Simulation summary

hydroxylated m-HfO₂(1̄11) (2.3 terminal OH/nm², 2.3 bridging OH/nm²), reaction O-H* + SiMe3(NMe2) → O-SiMe3* + HNMe2 (SiMe3(NMe2) = (dimethylamino)trimethylsilane), lateral cell area: 1.31 nm² by optB88-vdW//r2SCAN+rVV10 (remark: r2SCAN+rVV10 missed its lab check on barriers; the reference surface relaxed to a lower form) -> ETS − E(separated reactants) -0.43 eV
α-cristobalite SiO2(101) with 4.9 single silanols per nm², reaction O-H* + Mn(EtCp)2 → O-Mn(EtCp)* + EtCpH (first ligand exchange), 1.63 nm² cell by RPBE//r2SCAN+rVV10 (remark: r2SCAN+rVV10 missed its lab check on barriers; a higher saddle may lie on the way; a spin crossing wasn't calculated; the gas's spin state is unsure) -> saddle-point energy relative to the separated reactants 0.92 eV
clean ruthenium (0001) surface, reaction [C2F3O2]* + HfCl4 → Cl* + [C2F3O2]HfCl3* at a full inhibitor layer of CF3COOH (bound by CF3COOH → C2O2F3* + ½ H2; 6.3 per nm²), less one molecule per cell,, lateral cell area: 1.57 nm² by r2SCAN+rVV10 (remark: not checked against measurements; the top may be a constrained point on the way into the layer) -> ETS − E(separated reactants) 0.83 eV
amorphous Al₂O₃ with 7.2 OH/nm², reaction HfI4 → HfI3* + I*, lateral cell area: 1.11 nm² by r2SCAN+rVV10 (remark: this method missed its lab check on barriers; one patch of a glass that a learned potential made; other bonds change too; the slab has a lower form) -> ETS − E(separated reactants) -2.10 eV
clean copper (111) surface, reaction HfCp(NMe2)3 → Hf(C5H5)(NMe2)2* + NMe2* (HfCp(NMe2)3 = (cyclopentadienyl)tris(dimethylamido)hafnium) at a full inhibitor layer of pyrrole (bound by pyrrole → C4H4N* + ½ H2; 4.0 per nm²), less one molecule per cell,, lateral cell area: 1.48 nm² by r2SCAN+rVV10 (remark: not checked against measurements; a surface atom is drawn up, over an unknown barrier; from a constrained structure, not a true saddle; the inhibitors move aside, over an unknown barrier) -> ETS − E(separated reactants) 0.63 eV, activation barrier from the adsorbed state 1.80 eV, shift of the transition-state energy by the inhibitor, inhibited less uninhibited surface, each at its best site 1.40 eV
bare TiN(100), reaction [C4H9S]* + MoOF4 → F* + [C4H9S]MoOF3* at a full inhibitor layer of butanethiol (bound by BuSH → C4H9S* + ½ H2; 5.6 per nm²), less one molecule per cell,, 1.78 nm² cell by rev-vdW-DF2//r2SCAN+rVV10 (remark: not checked against measurements; from a constrained structure, not a true saddle; the reference layer relaxed to a lower form; the top may be a constrained point on the way into the layer) -> ETS − E(separated reactants) -0.10 eV
hydrogenated amorphous silicon carbide (SiC:H) with 42% H (modelled as Si40C44H60), reaction Si-H + H2 → Si-H + H2 of one molecule with one Si-H bond, at one 1.47 Å bond picked for a low transition state, with the attacked Si bonded to 1 H and 3 C, and the leaving H to 1 Si by r2SCAN on r2SCAN+rVV10 geometries (remark: barely checked against measurements; the glass is a bond-switching model; other bonds change too; probably about 0.2 eV too low, to judge by coupled cluster on molecules) -> relative TS energy ΔETS (w.r.t. the gas-phase reactant and guest-free glass) 2.41 eV, reaction barrier measured from the molecule's most stable state beside the bond 2.31 eV
bare W(110), reaction Ta(NtBu)(NMe2)3 → C10H26N4Ta* + H* (by C-H scission; Ta(NtBu)(NMe2)3 = (tert-butylimido)tris(dimethylamido)tantalum) at a full inhibitor layer of aniline (bound by aniline → C6H6N* + ½ H2; 2.0 per nm²), 1.48 nm² cell by rev-vdW-DF2//r2SCAN+rVV10 (remark: not checked against measurements) -> ETS − E(separated reactants) -0.35 eV, activation barrier from the adsorbed state 0.61 eV, shift of the transition-state energy by the inhibitor, inhibited less uninhibited surface, each at its best site 3.03 eV, reaction energy with the products still adsorbed, referenced to the separated reactants -1.15 eV
amorphous Si₃N₄ with 4.3 NH₂ and 4.3 NH per 100 Å² of surface, reaction APTES → SiC9H23NO3* (in which the surface's N-Si bond parts; APTES = (3-aminopropyl)triethoxysilane), lateral cell area: 1.16 nm² by optB88-vdW//r2SCAN+rVV10 (remark: r2SCAN+rVV10 missed its lab check on barriers; its edge-sharing tetrahedra may be unusually reactive; one patch of a glass that a learned potential made; the slab has a lower form) -> ETS − E(separated reactants) -0.02 eV
amorphous InGaZnO₄ with 6.9 OH/nm², reaction O-H* + HfCl4 → O-HfCl3* + HCl, lateral cell area: 1.16 nm² by rev-vdW-DF2//r2SCAN+rVV10 (remark: r2SCAN+rVV10 missed its lab check on barriers; one patch of a glass that a learned potential made; the slab has a lower form) -> ETS − E(separated reactants) -1.44 eV
amorphous Ta₂O₅ with 4.7 OH/nm², reaction [C2H3O2]* + Ru(tmm)(CO)3 → [C2H3O2]Ru(tmm)(CO)2* + CO (Ru(tmm)(CO)3 = tricarbonyl(trimethylenemethane)ruthenium) at a full inhibitor layer of acetic acid (bound by AcOH + OH* → C2H3O2* + H2O; 3.9 per nm²), less one molecule per cell,, lateral cell area: 1.27 nm² by ωB97M-V//r2SCAN+rVV10 (remark: not checked against measurements; from a constrained structure, not a true saddle; one patch of a glass that a learned potential made; the slab has a lower form) -> ETS − E(separated reactants) 0.70 eV, activation barrier from the adsorbed state 1.91 eV
clean molybdenum (110) surface, reaction MoO2Cl2 → MoO2Cl* + Cl* at a full inhibitor layer of hexamethyldisilazane (bound by SiMe3(NHSiMe3) → SiC3H10N* + SiC3H9*; 1.3 per nm²), lateral cell area: 1.54 nm² by r2SCAN+rVV10 (remark: not checked against measurements; an unconfirmed saddle; the inhibitors move aside, over an unknown barrier) -> ETS − E(separated reactants) -4.04 eV
hydroxylated m-ZrO₂(1̄11), bridging OH coverage 4.5 nm⁻², reaction O-[C4H12NSi]* + Hf(NMe2)4 → O-Hf(NMe2)3* + [C4H12NSi]NMe2* (Hf(NMe2)4 = tetrakis(dimethylamido)hafnium) at a full inhibitor layer of bis(dimethylamino)dimethylsilane (bound by SiMe2(NMe2)2 + H* → SiC4H12N* + C2H7N; 2.3 per nm²), less one molecule per cell,, lateral cell area: 1.33 nm² by optB88-vdW//r2SCAN+rVV10 (remark: not checked against measurements; an unconfirmed saddle) -> ETS − E(separated reactants) 1.68 eV, activation barrier from the adsorbed state 3.64 eV
amorphous phase of Zr₂Al₂O₇, reaction Zr-O + H2O → Zr-OH + H-O of one molecule with one Zr-O bond, averaged over 2 representative bonds by PBE0-D3(BJ) on r2SCAN+rVV10 geometries (remark: barely checked against measurements; a learned potential made the glass; probably about 0.2 eV too low, to judge by coupled cluster on molecules; the search is unsure in glasses with a metal; many such bonds gave no path; the molecule may have easier ways to react; at some sites the attacked bond doesn't fully break; a higher saddle may lie on the way; at some sites a higher saddle may lie on the way) -> relative TS energy ΔETS (w.r.t. the gas-phase reactant and guest-free glass) 1.99 eV